First-principles data

[DFT-PBEsol] barium zirconium lead oxide Ba2ZrPbO6 (Fm-3m, cubic): electron effective mass m* = 0.37 m_0